DFT results

Task: estimate the HSE06 result for InSrBa$_2$C (P4/mmm) (same cell size and shape as Ba$_2$SrInO).
Answer: calculated bandgap 0.00 eV

Q: What does PBEsol+DMFT give for NbS$_2$IBr (P-1)?
A: The max. long-lived d moment (PM state) is 0.000 μB and the largest instantaneous d-shell moment m$_{inst}$ is 1.615 μB.

Q: What does BEEF-vdW give for CuCa$_3$Sr (Pm-3m)?
A: The arithmetic mean of the Voigt and Reuss shear moduli is 11.71 GPa, the aggregate Young's modulus Y (VRH) is 29.15 GPa, the C11 is 38.88 GPa, the C12 is 9.11 GPa, the C44 is 9.96 GPa and the Poisson's ratio (Voigt–Reuss–Hill average) is 0.245.

Task: estimate the PET-MAD-S 1.6 (machine-learned potential) result for Rb$_2$CsSbF$_6$ (R3).
Answer: bulk elastic modulus 24 GPa